iridium indium oxide IrIn₈O₈ (I4/mmm, tetragonal), Pb dopant on an In site (Pb_In) (site 2 of 2), 1 in 16 by r2SCAN → substitutional energy 0.08 eV
CsSiTe3 (Cc), I substituting for Te (site 2 of 6), 1 in 24 by r2SCAN+D3(BJ) (remark: doubtful: it includes the strain energy of another functional's geometry) → substitutional energy 0.10 eV
C1 Mg1 N2 (Pnma, orthorhombic), P dopant on a N site (P_N) (site 2 of 2), 1 in 16 by vdW-DF3-opt2 (remark: doubtful: it includes the strain energy of another functional's geometry) → substitutional energy 3.53 eV
Hf2 S1 Se5 Ta1, Bi dopant on a Ta site (Bi_Ta) in a sheet, 1 in 5 by PET-OMat-S (machine-learned potential) → substitutional energy 1.56 eV
magnesium copper indium selenide Mg₂CuInSe₄ (Cm, monoclinic), Hf dopant on an In site (Hf_In), 1 in 6 by LDA (remark: doubtful: it includes the strain energy of another functional's geometry) → substitutional energy -0.47 eV
yttrium scandium oxide Y₃ScO₆ (R-3, rhombohedral), Ga dopant on a Sc site (Ga_Sc) (site 1 of 2), 1 in 4 by HSE06 → substitutional energy 4.54 eV
PtNiCu2Al6 (Cm), Ir substituting for Pt, 1 in 4 by PBEsol → substitutional energy 0.10 eV
BaZrGeO5 (C2/c), Sb substituting for Ge, 1 in 4 by MACE-MPA-0 (machine-learned potential) → substitutional energy 1.91 eV
Ge1 O6 Pb1 Te1 (P312, trigonal), S dopant on a Te site (S_Te), 1 in 6 by r2SCAN (remark: doubtful) → substitutional energy 1.61 eV
strontium indium nitride Sr₄In₂N (I4₁/amd, tetragonal), P dopant on a N site (P_N), 1 in 4 by LDA (remark: doubtful: it includes the strain energy of another functional's geometry) → substitutional energy 1.67 eV
L21 TiCu₂Al, W dopant on a Cu site (W_Cu), 1 in 16 by PET-OMat-S (machine-learned potential) → substitutional energy 1.18 eV
potassium rhodium telluride KRhTe₂ (P-3m1, trigonal), Ir dopant on a Rh site (Ir_Rh), 1 in 9 by MACE-MPA-0 (machine-learned potential) → substitutional energy 0.41 eV
B2 Ir2 La1 N1 (I4/mmm, tetragonal), S dopant on a N site (S_N), 1 in 5 by r2SCAN+D3(BJ)+SOC → substitutional energy 0.73 eV
molybdenum nickel silicide MoNi₂Si₃ (R3m, rhombohedral), W dopant on a Mo site (W_Mo), 1 in 4 by BEEF-vdW (remark: doubtful: it includes the strain energy of another functional's geometry) → substitutional energy 0.41 eV
ordered In₀.₅Al₀.₅As (Amm2, orthorhombic), Si dopant on an As site (Si_As) (next to 1 As), 1 in 18 by MACE-MPA-0 (machine-learned potential) → substitutional energy 0.38 eV
Nb-Pd-Bi compound Nb₂Pd₉Bi (P4/mmm, tetragonal), W dopant on a Nb site (W_Nb), 1 in 4 by r2SCAN+SOC → substitutional energy 2.09 eV
Ta-V-W compound TaV₂W₃ (P4/mmm, tetragonal), Mo dopant on a W site (Mo_W) (next to 8 V and 6 W), 1 in 12 by r2SCAN → substitutional energy -0.07 eV
Cu2 La1 O4 Sb2 Se2 (I4/mmm, tetragonal), Au dopant on a Cu site (Au_Cu), 1 in 8 by rVV10 → substitutional energy 0.77 eV
chalcopyrite CuAlSe2 (I-42d), Ni substituting for Cu, 1 in 16 by vdW-DF-C09 (remark: doubtful: it includes the strain energy of another functional's geometry) → substitutional energy 1.00 eV
C2 N2 Ti3 V1 (P4/mmm, tetragonal), W dopant on a vanadium site (W_V), 1 in 4 by PBEsol → substitutional energy 1.03 eV
tungsten silicide W₅Si₃ (C2/c, monoclinic), Re dopant on a W site (Re_W) (6-fold site), 1 in 20 by PBEsol → substitutional energy 0.14 eV
Mg-Y-Al compound MgYAl₄ (P-3m1, trigonal), Au dopant on a Mg site (Au_Mg), 1 in 6 by AM05 (remark: doubtful: it includes the strain energy of another functional's geometry) → substitutional energy -0.04 eV
kesterite-type Cu₂ZnSnSe₄, Pd dopant on a Sn site (Pd_Sn), 1 in 4 by PBEsol → substitutional energy 1.18 eV
B1 La1 Mn2 Si2 (P4/mmm, tetragonal), Ga dopant on a Si site (Ga_Si), 1 in 8 by MACE-MPA-0 (machine-learned potential) → substitutional energy 0.39 eV
Ge1 O8 Zr3 (I-42m, tetragonal), Ti dopant on a Zr site (Ti_Zr) (8-fold site), 1 in 12 by PET-OMat-S (machine-learned potential) → substitutional energy 2.39 eV
ordered Mg₀.₂₅Cd₀.₂₅Zn₀.₅S (P3m1, trigonal), Al dopant on a Cd site (Al_Cd), 1 in 4 by r2SCAN → substitutional energy 0.42 eV
Ca-La-Ag compound CaLa₂Ag₆ (P6/mmm, hexagonal), Zr dopant on a La site (Zr_La), 1 in 6 by HSE06 → substitutional energy 1.53 eV
ruthenium tungsten oxide RuWO₅ (Pmma, orthorhombic), N dopant on an O site (N_O) (next to 2 Ru), 1 in 20 by PBEsol → substitutional energy 2.52 eV
Al3 As5 In3 P1 (Pm, monoclinic), Mg dopant on an Al site (Mg_Al) (next to 3 As and 1 P), 1 in 6 by HSE06 → substitutional energy 0.85 eV
iron zirconium bromide FeZrBr₆ (C2/m, monoclinic), Cr dopant on a Fe site (Cr_Fe), 1 in 4 by rVV10 → substitutional energy -0.56 eV
TiAl3-type VPt₃, Cu dopant on a Pt site (Cu_Pt) (site 2 of 2), 1 in 24 by r2SCAN → substitutional energy 0.39 eV
zirconium titanium nitride ZrTi₂N₃ (P-3m1, trigonal), Bi dopant on a Zr site (Bi_Zr), 1 in 8 by HSE06 → substitutional energy 8.60 eV